DFT results

| Compound | Symmetry | Case | Functional | Remark | Result |
|---|---|---|---|---|---|
| tetragonal Ru2Al3 | I4/mmm, No. 139 | vacancy-mediated germanium diffusion, Ge substituting for Ru together with an Ru vacancy as the initial state, whose lowest-energy solute-vacancy complex places Ge on an Al site | DFT (r2SCAN) | - | Bader charge of Ge (at the transition state) 0.01 e; magnetic moment of Ge (at the transition state) 0 μB; relaxation volume (at the transition state) 8.7 Å³; shortest Ge-Ru distance (at the transition state) 2.39 Å; shortest Ge-Al distance (at the transition state) 2.65 Å |
| orthorhombic HfO2 | Pca2_1, No. 29 | polar o-phase (b < c < a setting), uniaxial tensile stress along [100], lateral stresses relaxed | DFT (r2SCAN) | - | distance between the Hf-O neighbours that the load stretches most (at 0% tensile strain) 2.235 Å; distance between the Hf-O neighbours that the load stretches most (at 1% tensile strain) 2.258 Å; distance between the Hf-O neighbours that the load stretches most (at 2.5% tensile strain) 2.301 Å; distance between the Hf-O neighbours that the load stretches most (at 3.8% tensile strain) 2.357 Å; distance between the Hf-O neighbours that the load stretches most (at 4.4% tensile strain) 2.395 Å; distance between the Hf-O neighbours that the load stretches most (at 5% tensile strain) 2.455 Å |
| HNMe2 adsorbed on chlorinated α-Al2O3(0001), with 5.1 terminal Cl and 5.1 bridging OH per nm² | - | molecularly adsorbed at 0.73 per nm² | rev-vdW-DF2//r²SCAN+rVV10 | not checked against measurements; distant slab atoms move, so it may depend on the cell's size; at best metastable, as a reacted form is lower in r2SCAN+rVV10 | adsorption energy (negative if bound) -0.98 eV |
| amorphous In-Ga-Zn oxide (In:Ga:Zn = 2:3:1) | - | Ga atom (bonded to 4 O; 2.26 Å from the defect) at interstitial H (charge -1; as H on metal; nearest metals Ga at 1.6 Å, Ga at 2.3 Å, Ga at 2.5 Å, Ga at 2.7 Å and Ga at 3.0 Å) | DFT (r2SCAN) | such values missed their lab check; a learned potential made the glass; usually not the lowest form at this charge; the sign means little, as η is near 1 | quadrupole coupling C_Q of ⁷¹Ga -10.0 MHz; field-gradient asymmetry η 0.99 |
| ligand redistribution VOCl3(g) + Al(C2H5)3(g) → VO(C2H5)Cl2(g) + Al(C2H5)2Cl(g) | - | - | r²SCAN-D4//ωB97X-D3(BJ) | not checked against measurements | reaction enthalpy at 298 K -63.6 kJ/mol |
| HfZrO4 | Pc, No. 7 | magnesium-tungsten pair (Mg_Hf–W_Hf), polar orthorhombic phase, Hf and Zr in alternate (001) planes, charge 0, atom: Mg with 7 O at 2.04 to 2.44 Å, part of the defect | HSE06 ΔSCF on r²SCAN geometries | such values missed their lab check, which had only other elements; the frozen core may make Mg's shifts 10 to 20% too large | core-level Mg 2p binding-energy shift (relative to Mg on Hf's site at charge -2) 0.38 eV |
| w-AlN | - | lithium-scandium pair (Li_Al–Sc_Al), charge 0, spin 1, about Cs symmetry, nucleus: N with 4 Al at 1.88 to 1.90 Å, 2.92 Å from the atom with the most spin, mean of 2 alike | r²SCAN on HSE06 geometries | - | quadrupole coupling eQVzz/h of ¹⁴N 0.12 MHz; net spin on the atom (in its Voronoi cell) 0.043 electrons |
| Hf0.75Zr0.25O2 with the monoclinic P21/c structure, Sc acceptors on 6.25% of the cation sublattice, O-site vacancies (1.56%) providing charge compensation | - | zero pressure, one Hf23Zr7Sc2O63 SQS | DFT (PBEsol) | not checked against measurements | energy relative to the polar Pca21 phase -58.0 meV per formula unit |
| orthorhombic RhSi | Pnma, No. 62 | vacancy-mediated titanium diffusion, replacing rhodium, paired with a rhodium vacancy, b the shortest and c the longest axis | DFT (r2SCAN) | - | Bader charge of Ti (at the transition state) 1.42 e; magnetic moment of Ti (at the transition state) 0 μB; relaxation volume (at the transition state) 6.6 Å³; shortest Ti-Si distance (at the transition state) 2.48 Å; shortest Ti-Rh distance (at the transition state) 2.62 Å |
| indium gallium oxide (amorphous, 2 In per 1 Ga) | - | Ga atom (bonded to 4 O; to 6 O without the defect; 2.61 Å from the defect) at an O vacancy (charge +2; the missing O was bonded to 3 Ga; nearest metals Ga at 2.2 Å, Ga at 2.5 Å, Ga at 2.6 Å, Ga at 2.8 Å and Ga at 3.1 Å) | HSE06 on r²SCAN geometries | such values missed their lab check; a learned potential made the glass; the structure isn't a minimum in HSE06 | quadrupole coupling C_Q of ⁷¹Ga 26.7 MHz |
| MgZnO2, Pmc2₁ phase, with 6.25% of Zn replaced by Sb (1.3 × 10^21 cm^-3) | - | chemically ordered alloy, supercell of neutral dopants, lattice constants from undoped r2SCAN, m dopant site, SOC not included | TASK on r²SCAN geometries | not checked against measurements; another form is close in energy, and other methods may prefer it; dopant states pin the Fermi level, so the carrier count is an estimate | shift on doping of the lowest level into which the conduction band edge splits -2.871 eV; spectral weight of the lowest level into which the conduction band edge splits 14 %; shift on doping of the second-lowest level into which the conduction band edge splits 0.227 eV; spectral weight of the second-lowest level into which the conduction band edge splits 81 % |
| reconstructed SiO2 (α-cristobalite) (101) with NH2, after replacing 3.7 NH2 per nm² by F | - | A = 1.63 nm² per surface cell | HSE06//r²SCAN+rVV10 | the surface is metastable, as it has a lower form | highest occupied level of the slab's upper half (relative to vacuum) -8.00 eV; lowest unoccupied level of the slab's upper half (relative to vacuum) -1.49 eV |